FeCoNi2 (space group I4/mmm) by r2SCAN => Fe-3d N(EF) per eV per Fe atom 0.27, Co-3d N(EF) per eV per Co atom 0.87, Ni-3d N(EF) per eV per Ni atom 0.40
InGa4Sn (space group P6/mmm) by r2SCAN => In-5s N(EF) per eV per In atom 0.18, In-5p N(EF) per eV per In atom 0.24, Ga-4s N(EF) per eV per Ga atom 0.065, Ga-4p N(EF) per eV per Ga atom 0.29, Sn-5s N(EF) per eV per Sn atom 0.10, Sn-5p N(EF) per eV per Sn atom 0.41
Ta3Ni4 (space group No. 139) by r2SCAN => Ta-5d N(EF) per eV per Ta atom 0.47, Ni-3d N(EF) per eV per Ni atom 0.28
CaMg2AgIn4 (space group No. 166) by r2SCAN => Ca-3d N(EF) per eV per Ca atom 0.40, Ag-4d N(EF) per eV per Ag atom 0.071, In-5s N(EF) per eV per In atom 0.14, In-5p N(EF) per eV per In atom 0.48
Mo2Ir2PtB5 (space group No. 44) by r2SCAN => Mo-4d N(EF) per eV per Mo atom 0.79, Ir-5d N(EF) per eV per Ir atom 0.62, Pt-5d N(EF) per eV per Pt atom 0.56, B-2p N(EF) per eV per B atom 0.093
Os4Al13 (space group No. 12) by r2SCAN => Os-5d N(EF) per eV per Os atom 0.39, Al-3p N(EF) per eV per Al atom 0.18
CaAgSn3 (space group No. 65) by r2SCAN => Ca-3d N(EF) per eV per Ca atom 0.28, Ag-4d N(EF) per eV per Ag atom 0.054, Sn-5s N(EF) per eV per Sn atom 0.063, Sn-5p N(EF) per eV per Sn atom 0.29
Ti4Ta2In3C3 (space group No. 15) by r2SCAN => Ti-3d N(EF) per eV per Ti atom 0.79, Ta-5d N(EF) per eV per Ta atom 0.62, In-5s N(EF) per eV per In atom 0.013, In-5p N(EF) per eV per In atom 0.11, C-2p N(EF) per eV per C atom 0.028
1T-PtSe2 (space group P-3m1) by r2SCAN+rVV10 => Pt-5d N(EF) per eV per Pt atom 0.069, Se-4p N(EF) per eV per Se atom 0.077
Mg5Zr (space group No. 12) by r2SCAN => Zr-4d N(EF) per eV per Zr atom 1.45
Mg8RhSn2 (space group Immm) by r2SCAN => Rh-4d N(EF) per eV per Rh atom 0.24, Sn-5s N(EF) per eV per Sn atom 0.044, Sn-5p N(EF) per eV per Sn atom 0.49
La2Mg12Ag7 (space group No. 174) by r2SCAN => La-5d N(EF) per eV per La atom 1.53, La-4f N(EF) per eV per La atom 0.11, Ag-4d N(EF) per eV per Ag atom 0.035
Nb3NiRu2 (space group No. 65) by r2SCAN => Nb-4d N(EF) per eV per Nb atom 0.55, Ni-3d N(EF) per eV per Ni atom 0.34, Ru-4d N(EF) per eV per Ru atom 0.35
Zr2GaP (space group Cmcm) by r2SCAN => Zr-4d N(EF) per eV per Zr atom 0.63, Ga-4s N(EF) per eV per Ga atom 0.006, Ga-4p N(EF) per eV per Ga atom 0.14, P-3p N(EF) per eV per P atom 0.085
La2Ta3Si4 (space group P21/c) by r2SCAN => La-5d N(EF) per eV per La atom 0.49, La-4f N(EF) per eV per La atom 0.074, Ta-5d N(EF) per eV per Ta atom 0.84, Si-3p N(EF) per eV per Si atom 0.12
UCoAl (space group No. 189) by r2SCAN => U-6d N(EF) per eV per U atom 0.45, U-5f N(EF) per eV per U atom 1.26, Co-3d N(EF) per eV per Co atom 0.30, Al-3p N(EF) per eV per Al atom 0.27